Simulation summary

| Formula | System | Theory | Remark | Quadrupole coupling C_Q of ¹⁷O [MHz] |
|---|---|---|---|---|
| amorphous InGaZnO4 (a-InGaZnO4) | O atom (bonded to 1 In, 1 Ga and 1 Zn; 3.97 Å from the defect) at an O vacancy holding one H (charge +1; as H on metal; the missing O was bonded to 2 In, 1 Ga and 1 Zn; nearest metals In at 2.0 Å, Zn at 2.1 Å, Ga at 2.2 Å, In at 2.8 Å and Zn at 3.2 Å) | HSE06 on r2SCAN geometries | such values missed their lab check; a learned potential made the glass | 4.48 |